First-principles data

compound  case  method  remark  adsorption energy before reaction (negative if bound) [eV]  reaction energy (from the separated reactants to the product) [eV]
otherwise hydrogen-terminated silicon (001)-(2×1) with one germanium atom just below the adsorption site  reaction Si2H6(g) → SiH3* + SiH3* (dissociative adsorption) at the two atoms of one dimer (bare Si and bare Si), cell cross-section 2.36 nm² parallel to the surface  r2SCAN+rVV10  not checked against measurements  -0.46  -2.67